{"compound": "H-covered RuAl(110) surface with Al/Ru termination (atomic H adlayer)", "system": "supercell area of 1.01 nm²", "method": "RPBE//rev-vdW-DF2", "remark": "not checked against measurements", "adlayer formation energy per adsorbate at 15.8/nm², with gas-phase H₂ as the reference state [eV]": -0.40, "adlayer formation energy per adsorbate at 17.8/nm², with gas-phase H₂ as the reference state [eV]": -0.37, "adlayer formation energy per adsorbate at 21.7/nm², with gas-phase H₂ as the reference state [eV]": -0.33, "adlayer formation energy per adsorbate at 23.7/nm², with gas-phase H₂ as the reference state [eV]": -0.30}
{"compound": "CH₂CHCH₂ adlayer on the Al/Co-terminated CoAl(110) surface", "system": "supercell area of 0.91 nm²", "method": "r²SCAN+rVV10//rev-vdW-DF2", "remark": "not checked against measurements; the energy of spin polarization is rev-vdW-DF2's; the slab's lower magnetic state isn't used", "E_form per adsorbate (mean, 4.4 nm⁻², reference states CH₄(g), H₂(g)) [eV]": 2.21}
{"compound": "N(CH₃)₂ adlayer on the Mo/Si-terminated (110) surface of tetragonal MoSi₂", "system": "supercell area of 1.25 nm²", "method": "r²SCAN+rVV10//rev-vdW-DF2", "remark": "not checked against measurements", "average formation energy ΔE_form per adsorbed species at 0.8 adsorbates/nm², with gaseous CH₄, NH₃ and H₂ as references [eV]": 1.37, "average formation energy ΔE_form per adsorbed species at 1.6 adsorbates/nm², with gaseous CH₄, NH₃ and H₂ as references [eV]": 1.43, "average formation energy ΔE_form per adsorbed species at 2.4 adsorbates/nm², with gaseous CH₄, NH₃ and H₂ as references [eV]": 1.41, "average formation energy ΔE_form per adsorbed species at 3.2 adsorbates/nm², with gaseous CH₄, NH₃ and H₂ as references [eV]": 1.44, "average formation energy ΔE_form per adsorbed species at 4.0 adsorbates/nm², with gaseous CH₄, NH₃ and H₂ as references [eV]": 1.52, "average formation energy ΔE_form per adsorbed species at 4.8 adsorbates/nm², with gaseous CH₄, NH₃ and H₂ as references [eV]": 1.65}
{"compound": "an adlayer of atomic I on Si-terminated MnP-type RhSi(011) (axes b < a < c)", "system": "1.58 nm² cell", "method": "rev-vdW-DF2", "remark": "not checked against measurements", "adlayer formation energy per adsorbate at 10.1/nm², with gas-phase I2 as the reference state [eV]": -1.02}
{"compound": "SiF* on Rh(111)", "system": "supercell area of 1.01 nm²", "method": "optB88-vdW//rev-vdW-DF2", "remark": "the surface itself rearranges; at best metastable in rev-vdW-DF2", "average formation energy ΔE_form per adsorbed species at 15.9 adsorbates/nm², with gaseous HF, SiH₄ and H₂ as references [eV]": -1.71}
{"compound": "OH-covered Si-terminated TaSi₂(101̄2)", "system": "supercell area of 1.53 nm²", "method": "RPBE//rev-vdW-DF2", "remark": "not checked against measurements; the surface itself rearranges; may be far too high, as forms that rebuild the surface were set aside", "E_form per adsorbate (mean, 13.8 nm⁻², reference states H₂O(g), H₂(g)) [eV]": -0.57, "E_form per adsorbate (mean, 17.7 nm⁻², reference states H₂O(g), H₂(g)) [eV]": -0.41}
{"compound": "an adlayer of Cp on Si-terminated IrSi(011) (axes b < a < c)", "system": "1.57 nm² cell", "method": "r²SCAN+rVV10//rev-vdW-DF2", "remark": "not checked against measurements; at best metastable in rev-vdW-DF2; a forced packing, past saturation", "E_form per adsorbate (mean, 5.7 nm⁻², reference states CH₄(g), H₂(g)) [eV]": 6.79}
{"compound": "an adlayer of atomic C on Ru(10-15)", "system": "1.35 nm² cell", "method": "rev-vdW-DF2", "remark": "the surface itself rearranges; may be far too high, as forms that rebuild the surface were set aside", "E_form per adsorbate (mean, 14.0 nm⁻², reference states CH₄(g), H₂(g)) [eV]": 1.98}